DFT results

With SevenNet-0+D3(BJ) (machine-learned potential), we obtain for InCu7O4 (P2/m) (+3% uniaxial strain along [001]) (remark: doubtful: it relaxed to a cell whose proportions differ from the given one's by over 8%) an energy relative to the unstrained cell of 2.296 meV/atom and a uniaxial stress, positive in tension of 1.912 GPa.

Calculations on In3Sb2As (P3m1) with GGA-PBE yield a shear modulus (Hill average) of 19.83 GPa, a Young's modulus (Hill average) of 50.97 GPa, an elastic constant C11 of 68.95 GPa, an elastic constant C12 of 27.49 GPa, an elastic constant C13 of 21.77 GPa and an elastic constant C33 of 76.47 GPa.